{"compound": "monoclinic Ag5 Pd2", "space_group": "No. 12", "method": "r²SCAN", "minimum Ag–Ag interatomic distance [Å]": 2.82, "minimum Pd–Pd interatomic distance [Å]": 2.84}
{"compound": "cubic F8 Li6 Zn1", "space_group": "No. 225", "method": "r²SCAN", "closest Zn–F contact distance [Å]": 1.99, "closest Li–F contact distance [Å]": 2.04}
{"compound": "cubic Ca3 Mg1 O1", "space_group": "No. 221", "method": "r²SCAN", "closest Ca–O contact distance [Å]": 2.48, "closest Ca–Mg contact distance [Å]": 3.51}
{"compound": "cubic double perovskite Sr2InSbO6", "method": "r²SCAN", "closest Sb–O contact distance [Å]": 1.96, "closest In–O contact distance [Å]": 2.11, "closest Sr–O contact distance [Å]": 2.88}
{"compound": "Sc2PdZn16", "space_group": "R3m", "method": "r²SCAN", "minimum Zn–Zn interatomic distance [Å]": 2.48, "closest Pd–Zn contact distance [Å]": 2.61, "closest Sc–Zn contact distance [Å]": 2.96, "closest Sc–Pd contact distance [Å]": 3.02}
{"compound": "tetragonal Ag1 Bi4 Y2", "space_group": "No. 115", "method": "r2SCAN+rVV10", "closest Ag–Bi contact distance [Å]": 2.78, "minimum Bi–Bi interatomic distance [Å]": 3.20, "closest Y–Ag contact distance [Å]": 3.23}
{"compound": "monoclinic Cd1 Cs1 F6 Hg1", "space_group": "No. 12", "method": "r²SCAN", "closest Hg–F contact distance [Å]": 2.04, "closest Cd–F contact distance [Å]": 2.13, "closest Cs–F contact distance [Å]": 2.99}
{"compound": "trigonal Cl6 K1 Pu1 Tl1", "space_group": "No. 163", "method": "r2SCAN+rVV10", "closest Pu–Cl contact distance [Å]": 2.60, "closest K–Cl contact distance [Å]": 3.11, "closest Tl–Cl contact distance [Å]": 3.15}
{"compound": "orthorhombic Co2 La6 Mg1", "space_group": "No. 71", "method": "r²SCAN", "closest La–Co contact distance [Å]": 2.44, "closest Mg–Co contact distance [Å]": 2.88, "closest La–Mg contact distance [Å]": 3.20}
{"compound": "Ga2GeSe6", "space_group": "C2/c", "method": "r2SCAN+rVV10", "closest Ga–Se contact distance [Å]": 2.34, "closest Ge–Se contact distance [Å]": 2.35}
{"compound": "tetragonal Au1 Mn1 Pt1 Zn1", "space_group": "No. 119", "method": "r²SCAN", "closest Mn–Au contact distance [Å]": 2.72, "closest Mn–Pt contact distance [Å]": 2.72, "closest Pt–Zn contact distance [Å]": 2.72}
{"compound": "triclinic C18H16Cl2N4Pd", "space_group": "No. 2", "method": "r2SCAN+rVV10", "closest H–C contact distance [Å]": 1.07, "closest N–C contact distance [Å]": 1.32, "minimum C–C interatomic distance [Å]": 1.36, "closest N–Pd contact distance [Å]": 2.01, "closest Pd–Cl contact distance [Å]": 2.31}
{"compound": "KLi2Ga2Ge2", "space_group": "R-3m", "method": "r²SCAN", "closest Ga–Ge contact distance [Å]": 2.55, "closest Li–Ga contact distance [Å]": 2.61, "closest K–Ge contact distance [Å]": 3.45}
{"compound": "monoclinic Mo1 Ta5", "space_group": "No. 12", "method": "r²SCAN", "closest Ta–Mo contact distance [Å]": 2.76, "minimum Ta–Ta interatomic distance [Å]": 2.83}
{"compound": "Cu3PdCl8", "space_group": "C2/m", "method": "r2SCAN+rVV10", "closest Cu–Cl contact distance [Å]": 2.27, "closest Pd–Cl contact distance [Å]": 2.30}
{"compound": "trigonal C2 Ga2 Ta3 Ti1", "space_group": "No. 156", "method": "r²SCAN", "closest Ti–C contact distance [Å]": 2.11, "closest Ta–C contact distance [Å]": 2.17, "closest Ti–Ga contact distance [Å]": 2.79, "closest Ta–Ga contact distance [Å]": 2.81}
{"compound": "Sr2Pd2Pt", "space_group": "C2/c", "method": "r²SCAN", "closest Pd–Pt contact distance [Å]": 2.69, "closest Sr–Pd contact distance [Å]": 3.03}
{"compound": "ZrAl2Si", "space_group": "I4/mmm", "method": "r²SCAN", "minimum Al–Al interatomic distance [Å]": 2.72, "closest Zr–Si contact distance [Å]": 2.72}
{"compound": "monoclinic In1 Na3 Pa2 Te6", "space_group": "No. 12", "method": "r2SCAN+rVV10", "closest Pa–Te contact distance [Å]": 2.94, "closest Na–Te contact distance [Å]": 3.17, "closest In–Te contact distance [Å]": 3.28}
{"compound": "VPd6Zn", "space_group": "P4/mmm", "method": "r²SCAN", "minimum Pd–Pd interatomic distance [Å]": 2.71, "closest V–Pd contact distance [Å]": 2.71, "closest Pd–Zn contact distance [Å]": 2.74}
{"compound": "rhombohedral La6 O12 Sb1", "space_group": "No. 148", "method": "r²SCAN", "closest Sb–O contact distance [Å]": 2.03, "closest La–O contact distance [Å]": 2.34}
{"compound": "tetragonal Ba2 Ge4 Ir1 Rh3", "space_group": "No. 115", "method": "r²SCAN", "closest Rh–Ge contact distance [Å]": 2.43, "closest Ir–Ge contact distance [Å]": 2.44, "closest Ba–Ge contact distance [Å]": 3.46}
{"compound": "tetragonal As1 Mn2 O6", "space_group": "No. 136", "method": "r2SCAN+U", "closest As–O contact distance [Å]": 1.83, "closest Mn–O contact distance [Å]": 1.92}
{"compound": "monoclinic Mg5 Zn4", "space_group": "No. 12", "method": "r²SCAN", "minimum Zn–Zn interatomic distance [Å]": 2.44, "closest Mg–Zn contact distance [Å]": 2.65}